Task: estimate the r2SCAN meta-GGA result for an In atom (bonded to 5 O; 3.72 Å from the defect) at an O vacancy holding two H (charge 0; as two H on metals; the missing O was bonded to 2 Ga and 1 Zn; nearest metals Ga at 1.7 Å, Ga at 1.9 Å, Zn at 3.4 Å, In at 3.9 Å and Ga at 4.1 Å) in low-density non-crystalline InGaZnO4 (mass density 5.24 g/cm³) (remark: such values missed their lab check, which had only other elements; a learned potential made the glass).
Answer: ¹¹⁵In nuclear quadrupole coupling constant (C_Q) 143 MHz and η (EFG) 0.19